| crystal | space group | functional | remark | formation energy referenced to the Fm$\bar{3}$m phases of PbS and SnS [meV atom⁻¹] |
|---|---|---|---|---|
| cubic SnPb$_3$S$_4$ | #221 | MS2 | doubtful: it includes the strain energy of another functional's geometry | 5.176 |